DFT results

| formula | space group | case | theory | remark | ΔE<sub>f</sub> [eV atom⁻¹] | experiment |
|---|---|---|---|---|---|---|
| SbNbO4 | Pmn21 | - | MACE-MPA-0+D3(BJ) (machine-learned potential) | - | -2.15 | - |
| ordered GaTe<sub>0.25</sub>Se<sub>0.25</sub>S<sub>0.5</sub> | Cm | - | DFT-LDA | doubtful: it includes the strain energy of another functional's geometry | -0.54 | - |
| W<sub>3</sub>NbS<sub>4</sub>Se<sub>4</sub> | P3m1 | - | DFT (PBE) | doubtful: it includes the strain energy of another functional's geometry | -0.71 | - |
| CuSbS<sub>2</sub> | Pnma | - | DFT (PBE) | doubtful: it includes the strain energy of another functional's geometry | -0.23 | formation enthalpy -119 kJ/mol (298 K, EMF) |
| 2H-InCuO<sub>2</sub> | P6<sub>3</sub>/mmc | - | MACE-MPA-0+D3(BJ) (machine-learned potential) | - | -1.27 | - |
| HgZnCd<sub>2</sub>Mg<sub>2</sub>Te<sub>6</sub> | C2 | - | DFT-LDA | - | -0.48 | - |
| ordered Ta<sub>1.5</sub>Nb<sub>1.5</sub>W | Pmmm | - | DFT (PBEsol) | - | -0.02 | - |
| TiHf<sub>2</sub>S<sub>6</sub> | C2/m | sheet, 1 monolayer | PBE+D3(BJ) | - | -1.49 | - |
| L10 NiCo | P4/mmm | - | PET-OMat-S (machine-learned potential) | - | 0.00 | - |
| TaAgCs<sub>2</sub>S<sub>4</sub> | Fddd | - | DFT (PBEsol) | - | -1.10 | - |
| AlBN<sub>2</sub> | Pmc2<sub>1</sub> | - | MACE-MPA-0 (machine-learned potential) | - | -1.10 | - |
| Mg<sub>3</sub>P<sub>2</sub> | P-3m1 | - | r2SCAN meta-GGA | doubtful: it includes the strain energy of another functional's geometry | -0.78 | Mg3P2 (Ia-3): formation enthalpy -464.42 kJ/mol (298 K) |